| crystal | case | method | result |
|---|---|---|---|
| one bismuth atom on free-standing monolayer 1H-WSe2 with one tungsten vacancy | where it lands from above | r2SCAN+rVV10 | net atomic charge of Bi from Bader analysis 0.87 e; Hirshfeld-partitioned spin magnetization on Bi 0.07 μ_B; net magnetic moment (spin) 3 μ_B; nearest-neighbour Bi–Se distance 2.62 Å |
| one bismuth atom on free-standing graphene with a six-atom hole (one ring) whose 6 rim atoms each carry one fluorine atom | where it lands | r2SCAN+rVV10 | net atomic charge of Bi from Bader analysis 0.03 e; Hirshfeld-partitioned spin magnetization on Bi 2.91 μ_B; net magnetic moment (spin) 3 μ_B; nearest-neighbour Bi–F distance 3.64 Å |